## Er3Co2Ge4 in #12
r2SCAN+DMFT at 600 K with a fixed double counting, paramagnetic, from the conductivity under 0.5 eV results
DMFT plasma frequency from the optical conductivity below 0.5 eV: 3.47 eV

## Zr2CoNiGeSb in #160
r2SCAN results
heat of formation: -0.80 eV atom⁻¹